DFT results

* melt-quenched amorphous InGaZnO4 (quench rate 270 K/ps), In atom (neighbours O at 2.05, 2.06, 2.08 and 2.08 Å; nearest metal Zn at 3.00 Å; 2.4 Å from the defect) at an O vacancy (charge +2; the missing O was bonded to 1 In and 2 Zn; nearest metals Zn at 1.9 Å, Zn at 2.3 Å, In at 2.4 Å, Zn at 3.3 Å and In at 3.3 Å): r²SCAN ΔSCF (remark: not checked against measurements; a learned potential made the glass; without the cell's charged background, about 0.2 eV higher per unit of positive charge) core-level In 3d binding-energy shift (relative to its element's mean in the defect-free film) 0.79 eV